We ran LDA on monoclinic BaSnHgO2Cl2 [Cm] (remark: doubtful: it includes the strain energy of another functional's geometry) and found that its E_f is -1.77 eV atom⁻¹.